rev-vdW-DF2 predicts that tin incorporated on the bismuth sublattice in CaCuBi (P4/nmm) (1 in 8) (remark: doubtful: it includes the strain energy of another functional's geometry) has a substitution energy of -0.04 eV.